Calculated properties

Calculations on Br₇Pb₃Tl (space group C2/m) with r2SCAN+rVV10 yield a nearest neighbours (Pb–Br) of 2.98 Å and a nearest neighbours (Tl–Br) of 3.28 Å.
Calculations on Ge(PO4)(OH) (space group P21/c) with r2SCAN yield a mean Bader basin volume (Ge) of 5.8 Å³, a mean Bader basin volume (H) of 1.5 Å³, a mean Bader basin volume (P) of 2.7 Å³ and a mean Bader basin volume (O) of 13.3 Å³.
With r2SCAN, we obtain for KNaEuTaO5 (space group P4/nmm) a mean electron effective mass of 13.00 m_e.
Calculations on N₈Ti₇W (space group Fm3̄m) with r2SCAN yield an interband ε2 (0.5 eV) of 139, an interband ε2 (0.75 eV) of 39, an interband ε2 (1 eV) of 17, an interband ε2 (1.25 eV) of 11, an interband ε2 (1.5 eV) of 7.3 and an interband ε2 (2 eV) of 3.0.